Compound; Symmetry; Case; Theory; Remark; Result
pristine amorphous InGaZnO4 surface; -; one impact of a neutral 5 eV Cl atom, along the surface normal, aiming point 0.1 Å from the uppermost In atom, trajectory missing O at the top by 1.69 Å and In 1.2 Å below the top by 0.10 Å, 0 K slab; r²SCAN molecular dynamics; "one trajectory, not a mean; a learned potential made the glass"; "final E_k(remaining atoms) at t = 236 fs 2.36 eV; potential energy change at the end of the simulation (236 fs) 2.32 eV; energy lost to the surrounding solid (modeled as damping) by the end of the simulation at 236 fs 0.19 eV"
a-InGaZnO (In:Ga:Zn = 10:1:1); -; "O atom (neighbours In at 2.16 Å (which has 6 O), In at 2.16 Å (6 O), In at 2.18 Å (6 O), In at 2.19 Å (5 O); 3.65 Å from the defect) at an O vacancy (charge +2; the missing O was bonded to 2 In and 1 Ga; nearest metals Ga at 2.1 Å, In at 2.4 Å, In at 2.4 Å, Zn at 2.9 Å and In at 3.5 Å)"; r²SCAN ΔSCF; "not checked against measurements; a learned potential made the glass; without the cell's charged background, about 0.2 eV higher per unit of positive charge"; O 1s core-level binding energy shift relative to the O average in the defect-free film -0.21 eV
wurtzite GaN; #186; Be-on-Ga substitution next to a vacant Ga site (BeGa–VGa), charge -2, spin 1, about C1 symmetry, nucleus: Ga with 4 N at 1.92 to 1.99 Å, 3.74 Å from the atom with the most spin; HSE06; -; "⁶⁹Ga nuclear quadrupole coupling eQV_zz/h 20.8 MHz; electric field gradient asymmetry parameter 0.58; Voronoi atomic spin population ρ -0.005 electrons; s-projected spin magnetization within the atom's PAW sphere -0.006 electrons; N_p↑ − N_p↓ in the atom's PAW sphere -0.011 electrons; N_d↑ − N_d↓ in the atom's PAW sphere 0.009 electrons"
one Fe adatom on H/Si(100)-(2×1) with H–Si–Si–H dimers; -; -; r²SCAN+rVV10; "this method missed its lab check on barriers; the adatom is metastable, as it's lower once it enters or rearranges the surface; it may sink or react before it hops; it lies within the top layers, so is no ordinary adatom"; surface migration energy by the hopping mechanism, second easiest direction 1.445 eV
surface reaction SiH3Cl* → SiH3* + Cl* over CoSi(100) (Co/Si termination) at a Me-amd coverage of 3.2 per nm²; -; 1.56 nm² cell, Me-amd: N,N'-dimethylacetamidinate; optB88-vdW//rev-vdW-DF2; "not checked against measurements; the surface itself rearranges; the layer rearranges into a higher form than its reference, and a lower one may exist; it may split as it lands; the layer rearranges into a lower form than its reference; the layer has a lower arrangement that the search missed"; ΔE_rxn (species adsorbed separately) -0.81 eV
the reaction Mo((CH3)3CN)2(N(CH3)2)2* → Mo((CH3)3CN)2(N(CH3)2)* + N(CH3)2* on Mo(321) precovered with 9.0 NH per nm²; -; 1.67 nm² cell; r²SCAN+rVV10//rev-vdW-DF2; "the same calculation in rev-vdW-DF2 missed its lab check on clean surfaces' barriers; the layer rearranges into a higher form than its reference, and a lower one may exist; the search may have missed a lower arrangement of the layer"; E_TS(covered) − E_TS(clean), both relative to the gas phase 3.07 eV
In2O3 (amorphous); -; "H atom (neighbours In at 1.84 Å (which has 4 O), In at 2.18 Å (5 O); nearest O at 2.68 and 2.69 Å) at an O vacancy with one H 2.5 Å away (charge -1; as H on metal; the missing O was bonded to 3 In; the metals nearest to the vacant site are In at 1.7 Å, In at 2.0 Å, In at 2.5 Å, In at 3.3 Å and In at 4.0 Å)"; LAK on r²SCAN geometries; "such values missed their lab check, which had only other elements; a learned potential made the glass; it may ionize in a larger cell; metals trap two of the electrons, and in HSE06 such forms are almost never as stable as charge +1"; "nuclear quadrupole coupling constant C_Q of ²H 0.038 MHz; quadrupolar asymmetry parameter η_Q 0.49"
AlH(CH3)2* → AlH(CH3)* + CH3* over NiAl(110) terminated by Al and Ni, CH2CHCH2 precoverage 3.2 nm⁻²; -; supercell area of 0.94 nm²; RPBE//rev-vdW-DF2; the saddle has no imaginary mode on a rigid slab; "E_a from the adsorbed reactant 0.48 eV; activation energy of the reverse reaction from the separately adsorbed products 0.48 eV; transition-state energy relative to the gas-phase reactant 0.03 eV; E_TS(covered) − E_TS(clean), both relative to the gas phase 0.57 eV"
reaction of the F⁻ anion with Sn(OH)3–OSn(OH)3 (model compound for SnO2) that cleaves the Sn–O linkage in water; -; 6 extra explicit H2O, [etchant] = 1 M, incoming ligand coordinates to the metal first; ωB97M-V/SMD//B3LYP-D4; "this method missed its lab check; includes the metal's uptake of water; the metal may hold too few waters; forms with a further bridge, which can be much lower, were left out"; "ΔG‡(TS1) vs. separated reactants (Sn–F formation, 25 °C) -83.5 kJ mol⁻¹; Gibbs free energy of the intermediate (bond intact, new non-water ligand on the metal) relative to the separated reactants at 25 °C -143.1 kJ mol⁻¹; product-complex free energy at 25 °C, referenced to the free reactants -130.6 kJ mol⁻¹"
In-Zn-O in the amorphous phase (In:Zn at. ratio 1:2); -; O atom (bonded to 1 In and 3 Zn at 1.94 to 2.16 Å), pristine structure from quench run 3; HSE06 on r²SCAN geometries; "such values missed their lab check; a learned potential made the glass"; ¹⁷O C_Q -1.25 MHz
N diffusion along the Σ9 (221)[1-10] symmetric tilt grain boundary in fcc Ir; -; -; r²SCAN; this method missed its lab check; "interstitial N E_m ∥ [1-10] 0.69 eV; interstitial N E_m ∥ [11-4] 1.87 eV"
zinc-blende GaP; F-43m; O on P's site next to interstitial H, charge +2, atom: P with 4 Ga at 2.31 to 2.42 Å, 2.8 Å from the defect; r²SCAN; -; "ground-state q_Bader(P) -0.81 e; shift in the QTAIM atomic charge of P from its value in the defect-free crystal -0.01 e"
Ga3AlP4; #215; As-on-Al substitution (AsAl), alloy with ordered site occupancies; G0W0@r²SCAN + r²SCAN relaxation energies; "not converged with the cell's size; not checked against measurements"; "(+2/+1) double donor level above the valence band 0.99 eV; (+1/0) donor level above the valence band 1.41 eV"
monoclinic HfO2; #14; Ca-on-Hf substitution next to the Li interstitial (Ca_Hf–Li_i), charge -1, atom: O with 2 Hf at 1.99 to 2.07 Å, 1 Li at 2.04 Å and 1 Ca at 2.26 Å, 2.0 Å from the defect; r²SCAN ΔSCF; such values missed their lab check; "O 1s core-level shift relative to the same site in the perfect crystal -0.64 eV; O 1s BE shift referenced to the mean over O sites in the pristine host -0.88 eV; initial-state contribution to the O 1s core-level shift relative to the same site in the perfect crystal -0.70 eV; final-state contribution to the O 1s core-level shift relative to the same site in the perfect crystal 0.06 eV"
Ge-I; -; C–vacancy pair (CGe–VGe), at the measured lattice, charge -2, spin 1, about Cs symmetry, nucleus: Ge with 1 C at 1.99 Å and 3 Ge at 2.48 to 2.51 Å, 1.99 Å from the atom with the most spin, mean of 3 alike; PBEsol on HSE06 geometries; -; Voronoi atomic spin population ρ 0.004 electrons
cadmoselite (CdSe); -; Nb-on-Cd substitution (NbCd); HSE06; "a charge may not be stable; a further charge may be stable"; maximum stable charge state, q_max 3 e
amorphous Ga2O3; -; O atom (neighbours Ga at 1.86 Å (which has 4 O), Ga at 1.90 Å (5 O), Ga at 2.02 Å (6 O)), defect-free, quenched sample 8; LAK ΔSCF on r²SCAN geometries; "not checked against measurements; a learned potential made the glass"; O 1s core-level binding energy shift relative to the O average in the defect-free film 0.00 eV
gaseous PbF; -; name: lead monofluoride; G0W0@ωB97X-D3(BJ)//ωB97X-D3(BJ); not checked against measurements; "ionization energy of occupied level 1, counted from the highest, degenerate levels grouped 7.0 eV; ionization energy of occupied level 2, counted from the highest, degenerate levels grouped 12.0 eV; ionization energy of occupied level 3, counted from the highest, degenerate levels grouped 12.3 eV; ionization energy of occupied level 4, counted from the highest, degenerate levels grouped 12.7 eV; ionization energy of occupied level 5, counted from the highest, degenerate levels grouped 13.0 eV; ionization energy of occupied level 6, counted from the highest, degenerate levels grouped 16.1 eV"
wurtzite AlN; P63mc; B on Al's site next to Hf on Al's site, in its lowest form at each charge; HSE06; "the spin is unsure; not checked against measurements"; "lowest principal value of the elastic dipole tensor for q = -1, E_F = E_VBM (positive = expansive) -3.8 eV; intermediate principal component of the defect elastic dipole in charge state -1, Fermi energy at the valence-band maximum, positive for a defect that expands the host 8.3 eV; elastic dipole tensor, max. principal value (q = -1, E_F at VBM, > 0 for expansion) 19.1 eV"
outward diffusion of P at the Cu(100) surface; -; 1.7 P atoms/nm², from its most stable site 2.15 to 4.3 Å deep to that on the surface; BEEF-vdW + harmonic transition-state theory on rescaled rev-vdW-DF2 geometries and vibrations; "not checked against measurements; the saddle leads to a state with a displaced host atom"; "lg(k/s⁻¹) at 200 °C 11.0; lg(k/s⁻¹) at 300 °C 11.4; lg(k/s⁻¹) at 400 °C 11.6"
dried amorphous SiO2, with strained, exposed Si and 1.4 free OH per nm²; -; "C atom (bonded to 3 H and C; 1.8 Å above the adsorbate-free surface's top heavy atom) of intact adsorbed Hf(MeCp)2Me(OMe), coverage 0.69 per nm²"; r²SCAN ΔSCF on r²SCAN+rVV10 geometries; "not checked against measurements; one small patch, and a learned potential made the glass; the surface is metastable, as it has a lower form"; "core-level C 1s binding-energy shift (relative to C bonded to 3 H and C in gaseous Hf(MeCp)2Me(OMe), 1.50 Å from its heavy neighbour) -0.08 eV; initial-state part of the C 1s shift (relative to C bonded to 3 H and C in gaseous Hf(MeCp)2Me(OMe), 1.50 Å from its heavy neighbour) 0.59 eV; final-state (screening) part of the C 1s shift (relative to C bonded to 3 H and C in gaseous Hf(MeCp)2Me(OMe), 1.50 Å from its heavy neighbour) -0.67 eV"
cubic GaSb; -; Zn interstitial (Zn_i), uncharged; r²SCAN; -; "distance between Zn and its 4 nearest Ga neighbours 2.72 Å; k_stretch(Zn–Ga) for the 4 nearest Ga atoms 1.6 eV/Å²; distance between Zn and its 6 nearest Sb neighbours 3.10 Å; k_stretch(Zn–Sb) for the 6 nearest Sb atoms 1.0 eV/Å²"
aqueous cleavage of the Si-Si bond of Si(OH)-Si at a corner of a ten-atom cage cut from silicon and capped with H, as on a (111) face (a cluster model of silicon) by HF with H3O⁺; -; 3 more waters included explicitly, 1 mol dm⁻³ etchant with its components already associated, proceeds associatively; ωB97M-V/SMD//B3LYP-D4; "this method missed its lab check; a lower path may exist"; "ΔE‡_elec(gas) contribution to ΔG‡ (25 °C) 141.3 kJ mol⁻¹; implicit-solvent correction to the activation free energy at 25 °C -82.9 kJ mol⁻¹; vibrational zero-point term in the activation Gibbs energy at T = 25 °C -1.9 kJ mol⁻¹; ΔH‡_thermal (25 °C, excl. ZPE) 1.4 kJ mol⁻¹; entropy term (-TΔS) of the free energy barrier at 25 °C 52.0 kJ mol⁻¹"
the reaction ZrI3* → ZrI2* + I* on Al-terminated D023-ZrAl3(110); -; -; rev-vdW-DF2; this method missed its lab check; E_a from the adsorbed reactant 0.20 eV